DFT results

Formula; System; Functional; Result
gaseous MoCl(CO)⁻; quintet, anion of: carbonylchloromolybdenum; ωB97X-D3(BJ); "Hirshfeld charge on Mo 0.00 e; Hirshfeld charge on Cl -0.49 e; CO ligand charge (Hirshfeld) -0.51 e; Hirshfeld Nα − Nβ for the Mo atom 3.82; Hirshfeld Nα − Nβ for the Cl atom 0.09; Hirshfeld spin population on the carbonyl ligand 0.09"
clean Si(001)-2×1, with its top layer of Ge; reaction GeH4(g) → GeH3* + H* (dissociative adsorption) at the two atoms of one dimer (bare Ge and bare Ge), 2.36 nm² cell; r2SCAN+rVV10; "zero-point energy correction to the activation energy from the adsorbed state -0.04 eV; zero-point energy correction to the transition-state energy relative to the separated reactants -0.02 eV; ΔZPE_ads before reaction 0.02 eV; ΔZPE of reaction (separated reactants → product) 0.04 eV"